DFT results

Calculations on Ho6PtAu (space group Amm2) with DFT-r2SCAN (remark: 4f moments left out; the magnetic order is undecided) yield a largest atomic moment of 0.18 μB, a magnetisation of 0.14 T, a size of the spin polarisation at Fermi level of 6 % and a lead of parallel spins over the best other order of 3 meV per magnetic atom.
With DFT-r2SCAN, we obtain for the calcium manganese carbide CaMnC (space group P4_2/mmc) a largest atomic moment of 2.96 μB, a magnetisation of 0.00 T, a size of the spin polarisation at Fermi level of 0.0 % and a lead of parallel spins over the best other order of -118 meV per magnetic atom.
With DFT-r2SCAN, we obtain for the lanthanum manganese nickel silicide LaMnNiSi2 (space group I-4m2) a largest atomic moment of 3.49 μB, a magnetisation of 0.54 T, a size of the spin polarisation at Fermi level of 10 % and a lead of parallel spins over the best other order of 25 meV per magnetic atom.
Calculations on the lithium manganese oxide Li5Mn3O8 (space group F222) with r2SCAN+U yield a largest atomic moment of 3.05 μB, a magnetisation of 0.87 T, a size of the spin polarisation at Fermi level of 100 % and a lead of parallel spins over the best other order of 6 meV per magnetic atom.